compound & space group & functional & result \\
\hline
tribarium silicate (Ba$_3$SiO$_5$) & I4/mcm & r2SCAN shifted to the HSE06 gap & refractive index at 589 nm (E ⊥ c) 1.87; real part of the refractive index for E ∥ c at 589 nm 1.86 \\
C15H16ClNO2S & P-1 & r2SCAN+rVV10 shifted to the HSE06 gap & index of refraction at 589 nm for light polarized 44° from the c-axis 1.63; index of refraction at 589 nm for light polarized 58° from the c-axis 1.89; n(589 nm) at 29° from the a axis 1.96 \\
Nd3CoGaS7 & P63 & r2SCAN shifted to the HSE06 gap & refractive index at 589 nm (E ⊥ c) 2.64; real part of the refractive index for E ∥ c at 589 nm 2.94 \\
KCuTiSe$_2$S & P2$_1$/m & r2SCAN shifted to the HSE06 gap & n(589 nm) at 30° from the a axis 2.90; b-axis refractive index at 589 nm 3.62; index of refraction at 589 nm for light polarized 53° from the c-axis 4.64 \\